- dimerized Si(100) (2×1) fully covered by NH2/H pairs, one per dimer, with the NH2 groups in line along one side of the row, surface Si atom (bonded to H and 2 Si, and to C of the adsorbate; 1.6 Å below the adsorbate-free surface's top heavy atom) beside reacted acetylacetone (enol) (inserted into a surface Si-Si bond), areal coverage of 0.85 per square nanometer: PBEsol ΔSCF on r2SCAN+rVV10 geometries (remark: other products may be lower) binding energy E_b of the silicon 2p3/2 level with respect to the vacuum level of the surface without adsorbates (calibrated to one measured line) 103.85 eV, Si 2p3/2 relative binding energy (substrate line set to zero) 0.46 eV
- α-cristobalite SiO2(101) with 4.9 single silanols per nm², Si atom (in a molecule with no bond to the surface; bonded to 3 H and N) of intact adsorbed SiH3(NiPr2), coverage 0.61 per nm²: HSE06 ΔSCF on r2SCAN+rVV10 geometries (remark: its lab check passed, but had no case like this) binding energy E_b of the silicon 2p3/2 level with respect to the vacuum level of the surface without adsorbates (calibrated to one measured line) 106.77 eV, Si 2p3/2 relative binding energy (substrate line set to zero) -1.92 eV
- hydroxylated monoclinic HfO2(-111), with 2.3 terminal OH and 2.3 bridging OH per nm², Si atom (bonded to 3 O and C, and to O of the surface) of intact adsorbed (3-aminopropyl)triethoxysilane, coverage 0.76 per nm²: PBEsol ΔSCF on r2SCAN+rVV10 geometries (remark: its lab check passed, but had no case like this; partly dissociated, with a bond stretched by over 18%; a bond of the surface opens) binding energy E_b of the silicon 2p3/2 level with respect to the vacuum level of the surface without adsorbates (calibrated to one measured line) 106.52 eV
- clean (010) face of orthorhombic NiSi (Pnma, shortest axis b), surface Si atom (bonded to 4 Ni and Si, and to C of the adsorbate; level with the adsorbate-free surface's top heavy atom) beside intact adsorbed acetic acid, areal coverage of 0.89 per square nanometer: r2SCAN ΔSCF on r2SCAN+rVV10 geometries (remark: its lab check passed, but had no case like this; the thin slab distorts; the surface is metastable, as it has a lower form; at best metastable, as a reacted form is lower) silicon 2p3/2 electron binding energy below the Fermi level after calibration against a single experimental peak 99.18 eV, Si 2p3/2 relative binding energy (substrate line set to zero) -0.39 eV, Si 2p3/2 CLS in the initial-state approximation, relative to the substrate peak -0.38 eV, core-hole screening contribution to the Si 2p3/2 BE shift relative to the substrate signal -0.01 eV
- β-Si3N4(0001) surface with 6.0 NH2 and 6.0 NH groups per nm², Si atom (in C3H9Si; bonded to 3 C, and to N of the surface) of the adsorbed product of the step N-H* + SiMe3Cl → N-SiMe3* + HCl, areal coverage of 0.67 per square nanometer: HSE06 ΔSCF on r2SCAN+rVV10 geometries (remark: its lab check passed, but had no case like this; the product may have lower forms) binding energy E_b of the silicon 2p3/2 level with respect to the vacuum level of the surface without adsorbates (calibrated to one measured line) 104.61 eV, Si 2p3/2 relative binding energy (substrate line set to zero) -0.07 eV
- Si-terminated bare CoSi2(111) surface (outermost trilayer Si-Co-Si), surface Si atom (bonded to 3 Co and 3 Si, and to C of the adsorbate; 0.1 Å below the adsorbate-free surface's top heavy atom) beside intact adsorbed Pt(MeCp)Me3, areal coverage of 0.91 per square nanometer: PBEsol ΔSCF on r2SCAN+rVV10 geometries (remark: its lab check passed, but had no case like this) silicon 2p3/2 electron binding energy below the Fermi level after calibration against a single experimental peak 99.36 eV, Si 2p3/2 relative binding energy (substrate line set to zero) -0.21 eV
- pristine molybdenum (110) substrate, Si atom (in C4H12NSi; bonded to N and 2 C, and to 2 Mo of the surface) of reacted SiMe3(NMe2) (split into C4H12NSi (on Mo) and CH3 (on Mo)), areal coverage of 0.89 per square nanometer: r2SCAN ΔSCF on r2SCAN+rVV10 geometries (remark: its lab check passed, but had no case like this; other products may be lower) silicon 2p3/2 electron binding energy below the Fermi level after calibration against a single experimental peak 100.30 eV
- hydroxylated MgO(111), with 13.1 bridging OH per nm², Si atom (bonded to 4 Cl, and to O of the surface) of intact adsorbed SiCl4, coverage 1.09 per nm²: PBEsol ΔSCF on r2SCAN+rVV10 geometries (remark: its lab check passed, but had no case like this; a bond of the surface opens) binding energy E_b of the silicon 2p3/2 level with respect to the vacuum level of the surface without adsorbates (calibrated to one measured line) 106.12 eV
- bare C54-TiSi2(001), surface Si atom (bonded to 2 Si and 4 Ti, and to Mo of the adsorbate; 0.1 Å below the adsorbate-free surface's top heavy atom; one of 2 alike) beside reacted MoF6 (split into F4Mo (on Si and Ti) and 2 × F (on Ti)), coverage 0.64 per nm²: RPBE ΔSCF on r2SCAN+rVV10 geometries (remark: its lab check passed, but had no case like this; the thin slab distorts; the surface is metastable, as it has a lower form; other products may be lower) silicon 2p3/2 electron binding energy below the Fermi level after calibration against a single experimental peak 99.21 eV, Si 2p3/2 relative binding energy (substrate line set to zero) 0.13 eV
- (OH + H)/Si0.5Ge0.5(100) (Si–OH and Ge–H on each dimer, alternate sides of the row), surface Si atom (bonded to 3 Ge, and to O of the adsorbate; 2.8 Å below the adsorbate-free surface's top heavy atom) beside reacted H2O2 (split into O (on Si), OH (on Si) and H2O (with OH from the slab, with no bond to the surface)), areal coverage of 0.82 per square nanometer: PBEsol ΔSCF on r2SCAN+rVV10 geometries (remark: one random arrangement of the alloy; other products may be lower) binding energy E_b of the silicon 2p3/2 level with respect to the vacuum level of the surface without adsorbates (calibrated to one measured line) 104.59 eV, Si 2p3/2 relative binding energy (substrate line set to zero) 0.83 eV
- pristine iridium (111) substrate, Si atom (in SiH; bonded to H, and to 3 Ir of the surface) of reacted SiH2 (split into SiH (on Ir) and H (on Ir)), areal coverage of 0.98 per square nanometer: r2SCAN ΔSCF on r2SCAN+rVV10 geometries (remark: its lab check passed, but had no case like this; other products may be lower) silicon 2p3/2 electron binding energy below the Fermi level after calibration against a single experimental peak 99.48 eV
- bare TiN(100), Si atom (in H9NSi3; bonded to 4 H and N, and to N of the surface) of reacted trisilylamine (rearranged), coverage 0.86 per nm²: r2SCAN ΔSCF on r2SCAN+rVV10 geometries (remark: its lab check passed, but had no case like this; other products may be lower) silicon 2p3/2 electron binding energy below the Fermi level after calibration against a single experimental peak 101.50 eV